DFT results

formula, symmetry, method, lowest ω_opt(Γ) (< 0 if imaginary) [cm^-1]
Rb2CuVCl6, P-3m1, MACE-MPA-0 (machine-learned potential), 16.21
In2B6N5P3, P3m1, MACE-MPA-0 (machine-learned potential), 39.83
Ca2PtAu, Amm2, HSE06, 65.55
ordered Sr1.5Ca1.5Ge5, C2, PET-OMat-S (machine-learned potential), 50.23
PdAu2In4, R-3m, PBEsol, 51.96
AgIn4I5, R-3m, PBEsol0, 24.22
Ti5VFe6, Immm, SevenNet-l3i5 (machine-learned potential), 115.4
ordered Cd0.4Hg0.6Te, I-4m2, WC, 20.03
ScSn2TaO6, P4/mmm, MACE-MPA-0 (machine-learned potential), -194.9
V7AlN2, Fm-3m, PBEsol, 42.74
WMo2SnSe8, P3m1, r2SCAN+D3(BJ), 13.97
TiGeSi2O8, P3, PET-OMAD-S (machine-learned potential), -38.10
VW4C3, I4/mcm, PET-OMAD-S (machine-learned potential), -371.3
KPbCoH6, Cm, MACE-MPA-0 (machine-learned potential), -88.55
Co3GaC, Pm-3m, PBEsol, 165.4
Ti2Cr, I4/mmm, PBEsol, 153.6